Calculated properties

| Crystal | System | Functional | Remark | In 1s XPS binding energy shift (initial-state approximation) referenced to the mean of all In sites in the defect-free film [eV] | Initial-state contribution to the In 1s binding energy shift, referenced to the same atom with no defect present [eV] |
|---|---|---|---|---|---|
| low-density a-InGaZnO4 (ρ = 4.75 g/cm³) | In atom (with a share of the trapped electrons; neighbours O at 2.14, 2.30 and 2.44 Å; nearest metal Zn at 3.24 Å; 3.88 Å from the defect) at interstitial H (charge -1; as a hydroxyl; nearest metals Ga at 2.3 Å, Zn at 2.5 Å, Ga at 2.7 Å, Ga at 2.8 Å and Zn at 3.0 Å) | r²SCAN | not checked against measurements; a learned potential made the glass; it may ionize in a larger cell; metals trap two of the electrons, and in HSE06 such forms are almost never as stable as charge +1; includes a lasting rearrangement of the glass; without the cell's charged background, about 0.2 eV higher per unit of positive charge; with the core hole its sign may differ | -0.44 | -0.36 |